tetragonal CdCu₄ in I4/m by AM05 -> formation energy 0.06 eV/atom
monoclinic ordered CdS₀.₈Se₀.₂ in Cm by hybrid DFT (HSE06) -> volume 26.1 Å³/atom
monoclinic ZrV₂Mo₃ in P2/m by hybrid DFT (HSE06) -> volume 15.5 Å³/atom
orthorhombic KLi₂F₃ in Immm, +1.6% biaxial strain in the (010) plane, other dimensions held by hybrid DFT (HSE06) (remark: without LO-TO splitting) -> highest zone-center phonon 446 cm-1
tetragonal BaIn₄GeSi₂ in P4/mmm by optB88-vdW -> density of states within about 0.2 eV of the Fermi level 0.455 states/eV per atom
orthorhombic W₂VSi₆ in Fmmm by HISS -> calculated band gap 0.00 eV
Y3AlC in Pm-3m by DFT-PBEsol -> volume 22.6 Å³/atom
LuTaO4 in I41/a by DFT (r2SCAN) -> calculated smallest direct gap 4.975 eV
tetragonal In₂Al₂P₃As in P-4m2 by DFT (r2SCAN) -> formation energy -0.53 eV/atom
CaAuSi in P-6m2, on the lattice of SrAuSi by DFT-PBEsol -> density of states within about 0.2 eV of the Fermi level 0.475 states/eV per atom, mean Fermi velocity 6.489 10⁵ m/s, Drude plasma energy (mean over directions) 5.172 eV, Drude plasma energy (in the basal plane) 5.918 eV, Drude plasma energy (along c) 3.195 eV, resistivity times mean free path, ρλ (mean over directions) 14.77 10⁻¹⁶ Ω m²
Nb4AlC2P in P-6m2 by PET-MAD-S 1.6 (machine-learned potential) -> bulk modulus 189 GPa
tetragonal LiBa₂CuO₄ in P4/mmm by DFT (r2SCAN) -> volume 15.2 Å³/atom
tetragonal Ga₄BP₅ in I-4, on the lattice of Ga4BAs5 by hybrid DFT (HSE06) -> calculated smallest direct gap 2.256 eV
Cs2AuAs in Cmcm, +0.75% biaxial strain in the (001) plane by DD-RSH-CAM -> calculated band gap 1.82 eV
tetragonal HfVSi in P4/nmm by PBEsol+DMFT (remark: doubtful: differences from other cells or methods may come from unequal k-meshes, smearings or other settings) -> mass enhancement of the quasiparticles 1.185
orthorhombic Nb₃MoRu₂ in Cmmm, -1.5% biaxial strain in the (001) plane by hybrid DFT (HSE06) -> density of states within about 0.2 eV of the Fermi level 0.432 states/eV per atom, energy relative to the unstrained cell 12.33 meV/atom, mean in-plane stress, positive in tension -8.155 GPa